Calculated properties

With r2SCAN+SOC, we obtain for rhombohedral TlNaCl₃ (R3) a valence-band spin splitting of 8 meV and a CB spin splitting of 0.00 meV.
Calculations on monoclinic MoTi₂Ba₃O₉ (C2/m) with r2SCAN+U yield a ⟨q_Bader⟩(Ba) of 1.58 e, a ⟨q_Bader⟩(Ti) of 2.36 e, a ⟨q_Bader⟩(Mo) of 2.34 e and a ⟨q_Bader⟩(O) of -1.31 e.